Simulation summary

| Compound | Symmetry | Theory | Theoretical widest gap near the Fermi level [eV] | Theoretical gap between filled and empty levels [eV] |
|---|---|---|---|---|
| Sc2In3AlN6 | P31m | HSE06 hybrid DFT | 2.504 | 2.504 |